DFT results

compound, symmetry, functional, bulk modulus B [GPa], lab value
Mg2CaN2, "P-3m1, #164", r²SCAN+rVV10, 113, -
Lu2Ca3O6, "P-3m1, #164", DFT-r2SCAN, 133, -
Ga5Rh6Hf, "Cmmm, #65", DFT-r2SCAN, 209, -
InNaGeSe4, "I-4, #82", r²SCAN+rVV10, 23, -
TaNbB2, Pmn21, DFT-r2SCAN, 287, -
Ag2Al2SeS3, C2, r²SCAN+rVV10, 69, -
GeNb2Te4, "P21/c, #14", r²SCAN+rVV10, 39, -
CsBaF3, Pnma, DFT-r2SCAN, 35, -
ZrLi2Cs2S4, "P42/mcm, #132", DFT-r2SCAN, 20, -
Pd2V4C3, "C2/m, #12", DFT (LDA), 248, -
Pt2Ta3B4, "Immm, #71", DFT-r2SCAN, 298, -
Nb3Te2Br4, "P-1, #2", r²SCAN+D4, 25, -
In2Y2La2KN3, "R-3m, #166", DFT-r2SCAN, 59, -
V3LaO9, "P21/m, #11", DFT-r2SCAN, 74, -
SnSe2, Fd-3m, r²SCAN+rVV10, 40, -
MnTe2, "P-3m1, #164", r²SCAN+U, 28, "MnTe2 (pyrite, Pa-3): bulk modulus 32.4 GPa"